DFT results

HSE06 hybrid DFT predicts that hexagonal Sc₂Co₃Si (space group P6₃/mmc) has a N(E) within ~0.4 eV of E_F of 0.402 states/eV per atom.
GGA-PBEsol predicts that Nb3NiO8 (space group Cm) has a N(E) within ~0.4 eV of E_F of 0.291 states/eV per atom, a spin polarization near E_F of -46.89 % and a maximum local spin moment of 1.481 μB.
HSE06 hybrid DFT gives Y3MnAl3SiGe (space group P-6) (no spin) a N(E) within ~0.4 eV of E_F of 0.559 states/eV per atom.
GGA-PBEsol gives Mn14FeSn (space group Amm2) (remark: doubtful) a N(E) within ~0.4 eV of E_F of 1.329 states/eV per atom, a spin polarization near E_F of 1.90 % and a maximum local spin moment of 1.265 μB.
revTPSS predicts that LaAu7O12 (space group Im-3) has a N(E) within ~0.4 eV of E_F of 0.290 states/eV per atom.
SCAN+rVV10 predicts that PuB12 (space group Fm-3m) has a N(E) within ~0.4 eV of E_F of 0.216 states/eV per atom, a spin polarization near E_F of 29.68 % and a maximum local spin moment of 4.449 μB.
vdW-DF2 gives monoclinic VWS₄ (space group C2/m) a N(E) within ~0.4 eV of E_F of 0.539 states/eV per atom.
DFT-LDA predicts that monoclinic Ta₃NiO₈ (space group Cm) has a N(E) within ~0.4 eV of E_F of 0.262 states/eV per atom, a spin polarization near E_F of -63.04 % and a maximum local spin moment of 1.409 μB.
HSE06 hybrid DFT gives monoclinic PuGe₂ (space group C2/c) (uniaxially strained by +1.5% along [001]) a N(E) within ~0.4 eV of E_F of 0.345 states/eV per atom and a maximum local spin moment of 4.920 μB.
vdW-DF-C09 predicts that tetragonal LaSbS (space group P4/nmm) (remark: doubtful) has a N(E) within ~0.4 eV of E_F of 0.133 states/eV per atom.
r2SCAN meta-GGA gives tetragonal VMn₃Pd₁₂ (space group P4/mmm) a N(E) within ~0.4 eV of E_F of 0.820 states/eV per atom, a spin polarization near E_F of 3.01 % and a maximum local spin moment of 4.174 μB.
PBEsol+SOC gives trigonal Hf₂TaZrS₈ (space group P3m1) a N(E) within ~0.4 eV of E_F of 0.253 states/eV per atom.
BEEF-vdW gives FeIr3 (space group Pm-3m) (+2.25% biaxial strain in the (111) plane) a N(E) within ~0.4 eV of E_F of 1.109 states/eV per atom and a maximum local spin moment of 2.647 μB.
rev-vdW-DF2 gives trigonal VSn₃S₈ (space group P3m1) a N(E) within ~0.4 eV of E_F of 0.262 states/eV per atom, a spin polarization near E_F of 76.43 % and a maximum local spin moment of 1.186 μB.
PBEsol+D3(BJ) predicts that orthorhombic In₆N₃P₂As (space group Pmm2) has a N(E) within ~0.4 eV of E_F of 0.207 states/eV per atom.
r2SCAN meta-GGA gives VCrRh10 (space group Imm2) a N(E) within ~0.4 eV of E_F of 1.089 states/eV per atom.
r2SCAN meta-GGA predicts that trigonal Ta₃VC₂P₂ (space group P3̄m1) has a N(E) within ~0.4 eV of E_F of 0.356 states/eV per atom.
optPBE-vdW predicts that monoclinic NiPdPt₆Ge₄ (space group Pm) has a N(E) within ~0.4 eV of E_F of 0.320 states/eV per atom.
GGA-PBEsol gives triclinic Hg₂Sn₂AsSb₃ (space group P1) a N(E) within ~0.4 eV of E_F of 0.126 states/eV per atom.
HSE06 hybrid DFT predicts that tetragonal Pd₄Co₄Si₃Ge (space group I4mm) (remark: doubtful: a missing or small moment may come from starting with too little spin, or none) has a N(E) within ~0.4 eV of E_F of 0.404 states/eV per atom.
r2SCAN meta-GGA gives tetragonal VZnCd₂ (space group P4/mmm) a N(E) within ~0.4 eV of E_F of 0.683 states/eV per atom.
r2SCAN+SOC gives orthorhombic Sc₆Ru₃Pt₂ (space group Immm) a N(E) within ~0.4 eV of E_F of 0.464 states/eV per atom.
GGA-PBEsol gives tetragonal HfTa₃Nb₄ (space group P4/mmm) a N(E) within ~0.4 eV of E_F of 1.448 states/eV per atom.
MS0 gives cubic Co₅NiTe₈ (space group F4̄3m) a N(E) within ~0.4 eV of E_F of 0.584 states/eV per atom.
GGA-PBEsol gives tetragonal Ta₆AlGa (space group P4̄m2) a N(E) within ~0.4 eV of E_F of 1.141 states/eV per atom.
GGA-PBEsol gives orthorhombic YSc₃Pd₈Cu₄ (space group Immm) (+1.5% uniaxial deformation along [001], cell otherwise fixed) a N(E) within ~0.4 eV of E_F of 0.327 states/eV per atom, an energy difference ΔE with respect to the unstrained lattice of 2.171 meV atom⁻¹ and a uniaxial stress (+ tensile, − compressive) of 3.223 GPa.
r2SCAN+D3(BJ) predicts that trigonal NbPt₄Se₈Te₂ (space group P3m1) (at 1 GPa) has a N(E) within ~0.4 eV of E_F of 0.320 states/eV per atom.
GGA-PBEsol predicts that Mo2CrRuN4 (space group P3m1) (P3m1 order with 4% unlike pairs) has a N(E) within ~0.4 eV of E_F of 0.602 states/eV per atom and a configurational energy relative to the ordered P3̄m1 structure containing 18% unlike pairs of 15.75 meV atom⁻¹.
r2SCAN+SOC predicts that C6H12AgN2O8 (space group P-1) (at 8 GPa) (remark: doubtful: the average over energy may be far from the value at the Fermi level itself, and can even change the other way) has a N(E) within ~0.4 eV of E_F of 0.096 states/eV per atom.
MS0 gives tetragonal Hf₄CB (space group I4₁md) a N(E) within ~0.4 eV of E_F of 0.697 states/eV per atom.
HSE06 hybrid DFT predicts that orthorhombic CoRh₃Cu₄Al₈ (space group Imm2) (under biaxial strain of -0.75% in the (001) plane) has a N(E) within ~0.4 eV of E_F of 0.076 states/eV per atom.
SG4 predicts that Mg4Ta4FeRu3Ni4 (space group P-43m) has a N(E) within ~0.4 eV of E_F of 0.666 states/eV per atom.